First-principles data

Within TASK on r2SCAN geometries, the 4H polytype of SiC (P6₃mc) with tellurium substituted for 6.25% of its silicon atoms (3.0×10²¹ dopants per cm³) (periodic array of neutral dopants, site beside 4 C (quasi-cubic), at the undoped r2SCAN lattice, site symmetry m, no spin-orbit coupling) (remark: not checked against measurements; its carriers are neither clearly free nor bound; the conduction band edge is ill-defined) is found to have a shift with doping of the lowest-lying state of the split conduction band minimum (CBM) of -1.830 eV, a spectral weight carried by the lowest level arising from the conduction-band-edge splitting of 14 %, a shift of the second-lowest split CBM level upon doping of -0.219 eV, a CB-edge spectral weight in the 2nd-lowest split level of 32 %, a shift ΔE of the third-lowest CBM-derived level upon doping of -0.044 eV and a spectral weight of the third-lowest level into which the conduction band edge splits of 19 %.